DFT results

| formula | space group | case | functional | remark | result |
|---|---|---|---|---|---|
| 4H-SiC | - | substitutional cobalt impurity at the silicon site (CoSi), 4H polytype, hexagonal (h) Si site, charge +1, no free-carrier scattering, averaged over directions | r2SCAN + T-matrix and Boltzmann transport | this method missed its lab check on dopants that give free carriers; the defect's scattering is probably a little low | lattice thermal conductivity at 300 K (1e17 defects/cm³) 428 W/(m K); lattice thermal conductivity at 300 K (1e18 defects/cm³) 421 W/(m K); lattice thermal conductivity at 300 K (1e19 defects/cm³) 371 W/(m K); lattice thermal conductivity at 300 K (1e20 defects/cm³) 234 W/(m K); lattice thermal conductivity at 300 K (1e21 defects/cm³) 109 W/(m K) |
| diamond (C) | - | substitutional rhodium (RhC), charge +1, no free-carrier scattering | HSE06 (partly with r2SCAN force constants) + T-matrix and Boltzmann transport | the same calculation in r2SCAN missed its lab check on dopants that give free carriers; from a small supercell, whose images affect the defect strongly | lattice thermal conductivity at 300 K (1e17 defects/cm³) 2580 W/(m K); lattice thermal conductivity at 300 K (1e18 defects/cm³) 2410 W/(m K); lattice thermal conductivity at 300 K (1e19 defects/cm³) 1720 W/(m K); lattice thermal conductivity at 300 K (1e20 defects/cm³) 599 W/(m K) |
| ZnInGaO₄ | R3m | substitutional antimony impurity at the zinc site (SbZn), ordered model, charge +1, no free-carrier scattering, 1e20 defects/cm³ | r2SCAN + T-matrix and Boltzmann transport | this method missed its lab check on dopants that give free carriers; the defect's scattering is probably a little low; the real, disordered material conducts heat much less well | lattice thermal conductivity at 300 K (perpendicular to c) 14.1 W/(m K); lattice thermal conductivity at 300 K (along c) 9.48 W/(m K) |
| GaN | - | substitutional tin impurity at the gallium site (SnGa), charge +1, no free-carrier scattering, 1e20 defects/cm³, averaged over directions | r2SCAN + T-matrix and Boltzmann transport | this method missed its lab check on dopants that give free carriers; the defect's scattering is probably a little low | lattice thermal conductivity at 300 K (with only the defect's force-constant change) 208 W/(m K) |
| alpha-Al2O3 | R-3c | As on Al's site, neutral, 1e20 defects/cm³, averaged over directions | r2SCAN + T-matrix and Boltzmann transport | this method missed its lab check | lattice thermal conductivity at 300 K (free paths limited by boundaries to 20 nm) 10.9 W/(m K); lattice thermal conductivity at 300 K (free paths limited by boundaries to 100 nm) 16.8 W/(m K); lattice thermal conductivity at 300 K (free paths limited by boundaries to 1000 nm) 24.4 W/(m K) |
| AlN | - | substitutional vanadium impurity at the aluminum site, neutral, 2 unpaired electrons, averaged over directions | r2SCAN + T-matrix and Boltzmann transport | this method missed its lab check; leaves out scattering by the defect's spin or reorientation | lattice thermal conductivity at 300 K (1e17 defects/cm³) 344 W/(m K); lattice thermal conductivity at 300 K (1e18 defects/cm³) 339 W/(m K); lattice thermal conductivity at 300 K (1e19 defects/cm³) 302 W/(m K); lattice thermal conductivity at 300 K (1e20 defects/cm³) 192 W/(m K); lattice thermal conductivity at 300 K (1e21 defects/cm³) 79.1 W/(m K) |
| Ge | - | substitutional silicon (SiGe), neutral, 1e20 defects/cm³ | r2SCAN + T-matrix and Boltzmann transport | this method missed its lab check | lattice thermal conductivity at 300 K (free paths limited by boundaries to 20 nm) 7.94 W/(m K); lattice thermal conductivity at 300 K (free paths limited by boundaries to 100 nm) 17.2 W/(m K); lattice thermal conductivity at 300 K (free paths limited by boundaries to 1000 nm) 31.9 W/(m K) |
| beta-Si3N4 | P63/m | interstitial Al, charge +3, no free-carrier scattering, 1e20 defects/cm³, averaged over directions | r2SCAN + T-matrix and Boltzmann transport | this method missed its lab check on dopants that give free carriers; the defect's scattering is probably a little low; this method makes the pure crystal's conductivity far too high | lattice thermal conductivity at 300 K (with only the defect's force-constant change, as if it had no mass) 128 W/(m K) |
| InP | - | substitutional bismuth impurity at the phosphorus site (BiP), neutral, 1e20 defects/cm³ | HSE06 (partly with r2SCAN force constants) + T-matrix and Boltzmann transport | the same calculation in r2SCAN missed its lab check | lattice thermal conductivity at 300 K (with only the defect's mass change) 25.5 W/(m K); lattice thermal conductivity at 300 K (with only the defect's force-constant change) 41.6 W/(m K) |
| diamond cubic Si | Fd-3m | Re on Si's site, charge -1, no free-carrier scattering | PBEsol (partly with r2SCAN force constants) + T-matrix and Boltzmann transport | the same calculation in r2SCAN missed its lab check on dopants that give free carriers; rough, as it's largely extrapolated to long waves; from a small supercell, whose images affect the defect strongly | lattice thermal conductivity at 300 K (1e21 defects/cm³) 15.1 W/(m K) |